First-principles data

Within r2SCAN meta-GGA, CeYCu<sub>2</sub>O<sub>2</sub>Te<sub>2</sub> in P4mm is found to have a V<sub>zz</sub>(O) of -1.16 ×10²¹ V/m², an oxygen electric field gradient (EFG) asymmetry parameter of 0.37, an absolute value of eQV_zz/h at the oxygen nucleus of 0.721 MHz and a maximum oxygen nuclear quadrupole resonance (NQR) frequency of 0.211 MHz. Ca<sub>3</sub>TaO<sub>6</sub> in C2/m was studied in r2SCAN meta-GGA, where its net spin moment with SOC equals 1.00 μB per formula unit. Within r2SCAN meta-GGA, Mg<sub>2</sub>Zn<sub>3</sub>Al in R-3m is found to have a shear modulus of elasticity of 28.8 GPa, an E of 76.2 GPa, a Poisson's ratio σ of 0.32, a crystallographic density D<sub>x</sub> of 4.52 g/cm³, a K of 71.5 GPa and a universal anisotropy index A^U of 0.28. Within r2SCAN meta-GGA, Ba<sub>2</sub>Pt<sub>4</sub>GeAs<sub>3</sub> in P-4m2 is found to have a lightness (L*) of 73, a CIE a* of 0.00, a b* coordinate in CIELAB colour space of 11 and a CIELAB chroma of 11.